{"formula": "USbTe", "sg": "P4/nmm", "case": "Hf substituting for U, 1 in 8", "xc": "DFT-r2SCAN", "substitution energy [eV]": 1.2}
{"formula": "Ge₅Si", "sg": "P2₁/m", "xc": "optB88-vdW", "calculated band gap [eV]": 0.2}
{"formula": "In₃SbTe₂", "sg": "P-3m1", "case": "(10-10) surface plane, 3.7 Å thick layer", "xc": "DFT-PBEsol", "surface energy [J/m²]": 0.5}
{"formula": "Sc₇Cl₁₂", "sg": "R-3", "case": "point defect Y_Sc (6-fold site), 1-in-14 replacement", "xc": "DFT-PBEsol", "substitution energy [eV]": -0.1}
{"formula": "Zr6MoRh", "sg": "I4/mmm", "xc": "DFT-HSE06", "calculated band gap [eV]": 0.0}
{"formula": "CuIn3", "sg": "P21/m", "case": "(010) surface, 11.8 Å film", "xc": "DFT-PBEsol", "work function [eV]": 4.0}
{"formula": "TaTe4", "sg": "C2/c", "case": "Ga substituting for Ta, 1 in 6", "xc": "optB88-vdW", "calculated gap between filled and empty levels [eV]": 0.000}
{"formula": "Bi₂La₃S", "sg": "P-3m1", "xc": "r2SCAN+SOC", "remark": "doubtful: it includes the strain energy of another functional's geometry", "formation energy [eV per atom]": -1.6}
{"formula": "Nb₂Zr₃Ge₃", "sg": "P6₃/mcm", "case": "neutral point defect Zr_Nb, 32-atom cell, chemical potentials of the pure elements", "xc": "PET-MAD-S 1.6 (machine-learned potential)", "formation energy [eV]": -0.2}
{"formula": "rock-salt HfC", "case": "point defect F_C, x_F = 12.5%", "xc": "DFT-HSE06", "density of states within about 0.4 eV of the Fermi level [states/eV per atom]": 0.191}
{"formula": "ordered Ga₀.₅Al₀.₅Sb", "sg": "Pca2₁", "xc": "DFT-PBEsol", "elastic Debye temperature [K]": 261.4}
{"formula": "Sn₂Ag₄Au₃", "sg": "C2/m", "case": "(0 0 1) surface plane, 16.7 Å thick layer", "xc": "DFT-r2SCAN", "work function [eV]": 4.6}